Simulation summary

[r²SCAN+rVV10] Q³ α-cristobalite SiO2(101) surface (4.9 SiOH nm⁻²), band of the antisymmetric Si-O stretch of O bonded to two Si (one mode per cell) at the reacting site before the step O-SiMe3* + GaMe3 → O-GaMe2* + SiMe4 (earlier: SiMe3(NMe2) binds at O-H and loses NMe2 as HNMe2), simulation cell of 1.6 nm² (remark: not checked against measurements): integrated IR absorption intensity per cell, polarised along the surface normal = 320 km/mol
[HSE06] hafnium in place of silicon close to where SiO2 meets the polar surfaces of the 4H polytype of SiC, 2.5 Å into the amorphous SiO2 from interface 2, the C face, (000-1), of 4H-SiC against SiO2, at a site bonded to 1 C + 3 O (remark: one site in one model; includes a wider rearrangement of the stack; its rebonding leaves an atom further out short of a bond; this method missed its lab check): E(+1/-1) − E_V in terms of the 4H-SiC valence band edge = 1.50 eV, +1/-1 ionization level below the CBM of 4H-SiC = 1.63 eV, Fermi level above the amorphous SiO2 VBM at which charge states +1 and -1 have equal formation energy = 3.76 eV, E_CBM(a-SiO2) − ε(+1/-1) = 3.71 eV, E(-1/-2) − E_V in terms of the 4H-SiC valence band edge = 2.54 eV, -1/-2 ionization level below the CBM of 4H-SiC = 0.60 eV
[transition-state theory on RPBE with PBEsol's prefactor] single Ag atom adsorbed at an A-type, square-microfaceted step of Pd(111) (remark: the same calculation in r2SCAN+rVV10 missed its lab check on barriers; the slab's magnetism may be an artefact): step-down hop rate per path at 25 °C = 4.7e+06 s⁻¹, step-down hop rate per path at 100 °C = 6e+07 s⁻¹, step-down hop rate per path at 250 °C = 1.1e+09 s⁻¹, step-down hop rate per path at 400 °C = 5.5e+09 s⁻¹
[one-shot HSE06 on r²SCAN+rVV10 orbitals and geometries] freestanding rutile-type GeO2 (P42/mnm) nanosheet with (110) faces and a thickness of 4 cation layers, 1 × (one O → 2 Cl) per face, 2×1 cell, 36 Å² (remark: not checked against measurements; the k-mesh can miss a band edge): EA (bulk band edge, mean of both faces) = 5.65 eV
[r2SCAN] indium phosphide, vacant P site complexed with N replacing P, ground-state configuration along the migration path (remark: a rival form or path lies close; this method missed its lab check): relaxation volume in charge state -1 with the Fermi level at the valence band maximum = -48.2 Å3, V_rel (q = -1, E_F = CBM) = -61.8 Å3
[LAK on r²SCAN geometries] MgZnO2 (Pmc21) with Sb on 3.12% of the Mg sites (6.6×10²⁰ cm⁻³), ordered alloy, periodic array of neutral dopants, at the undoped r2SCAN lattice, no spin-orbit coupling (remark: the same calculation in HSE06 missed its lab check): rigid-band optical effective mass of the undoped host along the a axis at the same electron density = 0.432 m_e, optical effective mass along b of the undoped host in the rigid-band approximation at the same electron concentration = 0.449 m_e, optical effective mass along the c axis (undoped host, rigid bands, same electron concentration) = 0.442 m_e
[PBEsol] rutile TiO2 with 4 Zn for Ti and 8 Ta for Ti in 12 formula units, lowest arrangement found, stress-free, space group P42/mnm, the ideal rutile cell's axes a ≤ b (remark: the same calculation in PBEsol on the r2SCAN+rVV10 structure missed its lab check): ion-clamped dielectric constant in the a direction = 5.52, clamped-ion permittivity along the b axis = 5.52, ε_∞ (E ∥ c) = 5.90
[RPBE on r²SCAN geometries] substitutional Hf on the Ru site in amorphous Ru72B28, averaged over sites (remark: not checked against measurements; a learned potential made the glass; some hops differ from the host atom's; only 1 site gave a value; sites were chosen for an easy hop of the host's atom): vacancy binding energy, E_b, with a neighbouring Ru vacancy (positive if attractive) = 0.23 eV
[HSE06 on r²SCAN geometries] a-In–Ga–Zn–O with cation ratio In:Ga:Zn = 1:4:1, Ga atom (bonded to 5 O at 1.88 to 2.16 Å), melt-quench model no. 5, without defects (remark: such values missed their lab check; a learned potential made the glass): quadrupole interaction constant C_Q of the ⁷¹Ga nucleus = -17.0 MHz
[harmonic transition-state theory on rev-vdW-DF2] reaction SiH2Cl2* → SiH2Cl* + Cl* on Ru/Si-terminated CsCl-type RuSi(110) with 6.2 CO per nm² preadsorbed, A = 0.97 nm² (remark: this method missed its lab check on clean surfaces' barriers): log10(k_f/s⁻¹) at 200 °C = 2.4, log10(k_f/s⁻¹) at 300 °C = 4.2, log10(k_f/s⁻¹) at 400 °C = 5.4, log10 of the reactive sticking probability at 300 °C, assuming no blocking by the layer = -3.2
[HISS] V_O+Cl near the a-Al2O3/ZnO(11-20) interface, d_int = 0.5 Å (in a-Al2O3, from interface #1) (remark: one site in one model; shallow levels aren't counted): charge state stable throughout the band gap of ZnO = 1 e
[HSE06 ΔSCF] SiO2/Si(111), Si atom (bonded to 3 Si at 2.35 to 2.36 Å; 0.0 Å from the defect's centre; 0.7 Å into the Si from the interface) at a Si dangling bond (backed by three Si, a centre of the Pb family) (charge -1; 0.7 Å into the Si from the interface) in a stack (remark: atoms' shifts narrowly missed their lab check; one small model of the interface; the frozen core made Si's shifts 12% too large in test molecules): Si 2p CLS vs. the average BE inside defect-free Si = -1.58 eV